Compound & Space group & Case & Functional & Remark & Result \\
\hline
monoclinic hafnium oxide & P2_1/c & Ti_i, in the lowest-lying minimum on its diffusion path & r²SCAN & not checked against measurements & lowest principal value of the elastic dipole (positive if it expands the crystal) (charge +2, Fermi level at the valence band top) -1.3 eV; middle principal value of the elastic dipole (positive if it expands the crystal) (charge +2, Fermi level at the valence band top) 9.8 eV; highest principal value of the elastic dipole (positive if it expands the crystal) (charge +2, Fermi level at the valence band top) 21.7 eV \\
amorphous SiO2 with 4.1 OH/nm² & - & reaction O-[C5H13O2Si]* + Ru(EtCp)2 → O-Ru(EtCp)* + [C5H13O2Si]EtCp (Ru(EtCp)2 = bis(ethylcyclopentadienyl)ruthenium) at a full inhibitor layer of trimethoxy(propyl)silane (bound by Si(nPr)(OMe)3 + H* → SiC5H13O2* + CH4O; 2.8 per nm²), less one molecule per cell,, 1.45 nm² of surface per supercell & optB88-vdW//r2SCAN+rVV10 & not checked against measurements; from a constrained structure, not a true saddle; one patch of a glass that a learned potential made; the slab has a lower form & transition-state energy (relative to the separated reactants) 3.97 eV; activation barrier (from the adsorbed state) 5.08 eV \\